First-principles data

With DFT-r2SCAN, we obtain for a (1 1 0)-oriented AuTa$_2$ surface in No. 136 (terminated by Au (out of TaAu$_2$), with Ta$_6$Au$_2$ beneath) a WF of 4.7 eV.